DFT results

orthorhombic ordered Rb₀.₈Cs₀.₂I (space group No. 71) | DFT-PBEsol | harmonic mean of the directional hole effective masses: 1.075 mₑ | G_Hill: 5.05 GPa | modulus of elasticity (Hill average): 13.11 GPa | Poisson's ratio (Voigt–Reuss–Hill average): 0.297 | v_L (polycrystal): 2.182 km s⁻¹
monoclinic C₆H₃F₃ (space group No. 15), P = 4.5 GPa | DFT (LDA) (remark: doubtful) | harmonic mean of the directional hole effective masses: 3.880 mₑ
trigonal AlB₂N₂P (space group No. 156) | BLYP | harmonic mean of the directional hole effective masses: 0.401 mₑ
monoclinic P₂O₃ (space group No. 11) | vdW-DF2 (remark: doubtful) | harmonic mean of the directional hole effective masses: 2.901 mₑ